Simulation summary

compound & case & functional & remark & energy of adsorption, negative when adsorption is favorable [eV] \\
\hline
octafluorocyclobutane adsorbed on TiN(111), with a full layer of NH in the places of the next N & coverage 1.08 per nm², intact & r2SCAN+rVV10 & not checked against measurements; an idealized termination & -0.36 \\